Computed values

Compound & Theory & Relaxation energy of the first electron [eV] & Correlation energy U [eV] & Binding energy [eV] \\
\hline
threefold vacancy in polar HfO2 at Δμ(O) = −3 eV & VASP (PBEsol, Makov-Payne) & 1.01 & 0.431 & 0.000 \\